{"formula": "GaSi4As", "sg": "P6_3mc, #186", "xc": "r²SCAN+rVV10", "net magnetic moment μ [Bohr magnetons per atom]": 0.00}
{"formula": "LiZnTiVN4", "sg": "Pc", "xc": "r2SCAN", "density ρ [g/cm³]": 4.59, "formation energy with respect to competing phases [meV atom⁻¹]": 115, "atomization energy per atom [eV atom⁻¹]": 4.91}
{"formula": "SbBO4", "sg": "I-4, #82", "case": "temperature: 300", "xc": "Boltzmann equation in PET-MAD, on a structure that the potential relaxed and DFT didn't", "MLIP-BTE ⟨κ_lat⟩ at room temperature [W m⁻¹ K⁻¹]": 11.13, "largest principal value of the lattice thermal conductivity tensor at room temperature (machine learning interatomic potential, phonon BTE) [W m⁻¹ K⁻¹]": 12.54, "lattice thermal conductivity along the least conductive direction at room temperature (BTE, machine-learned potential) [W m⁻¹ K⁻¹]": 8.32, "lattice thermal conductivity anisotropy ratio κ_max/κ_min at room temperature (BTE, machine-learned potential)": 1.51, "mean phonon thermal conductivity κ_ph at room temperature for isotopically pure material (Boltzmann transport, machine-learned force field) [W m⁻¹ K⁻¹]": 11.20, "average fractional linewidth Γ/ω at room temperature from the phonon BTE with an ML potential [%]": 1.22}
{"formula": "NbO5P", "sg": "Pna2_1, #33", "xc": "r2SCAN", "static dielectric constant": 51.7}
{"formula": "AlScSi", "sg": "Cmcm, #63", "xc": "PBEsol", "density ρ [g/cm³]": 3.25, "formation energy with respect to competing phases [meV atom⁻¹]": 113, "density of states at the Fermi level [per eV per atom]": 0.38}
{"formula": "CdAg2SiTe4", "sg": "I-42m, #121", "case": "temperature: 300, bands: hse06, carriers: holes, doping: 19", "xc": "phonons at Γ and the response to a field (r²SCAN+rVV10)", "static relative permittivity supplied to AMSET": 11.7, "effective polar-optical-phonon (POP) energy [meV]": 18}
{"formula": "LaAsTe", "sg": "Pnma, #62", "xc": "G0W0 from HSE06 with spin-orbit coupling", "E_inv (G0W0, negative for inverted bands) [eV]": 0.52, "energy margin of the topological classification (G0W0) [eV]": 0.52}
{"formula": "GaHf4C2", "sg": "Cmcm, #63", "xc": "r2SCAN", "heat of formation [eV atom⁻¹]": -0.84}
{"formula": "SbAs3O6", "sg": "P2_1, #4", "xc": "r2SCAN", "bulk elastic modulus [GPa]": 15}
{"formula": "BaSr2Hf6N9", "sg": "P-31m", "case": "wavelength: 633, thickness: 10", "xc": "PBEsol", "CIELAB red–green component": -6, "yellowness (b*)": -21, "C* (CIE L*C*h)": 22, "solar absorptance α_s (flat surface) [%]": 51, "daylight transmittance at a film thickness of 10 nm [%]": 81, "width of the energy window where the principal components of Re ε differ in sign [eV]": 0.00}
{"formula": "RuZrSe", "sg": "F-43m, #216", "xc": "r²SCAN+rVV10", "net magnetic moment μ [Bohr magnetons per atom]": 0.00}
{"formula": "Tc4MoSi3", "sg": "I4/mcm, #140", "xc": "r2SCAN", "modulus of rigidity (G) [GPa]": 114, "Young's modulus of elasticity [GPa]": 301}